DFT results

With HSE06+D3(BJ), we obtain for an O vacancy near the interface of amorphous HfO2 on monolayer WS2 (1.1 Å into the amorphous HfO2 from interface 1, at a site bonded to 2 Hf) (remark: one site in one model; one charge is only metastable; the defect moves or rebonds away from this site; a lower structure may be missing; this method missed its lab check; includes rebonding) a vertical level above valence band of monolayer WS2 (charge +1 to +2) of 1.19 eV and a ΔQ between the relaxed geometries of charge states +2 and +1 of 14.3 amu^½ Å.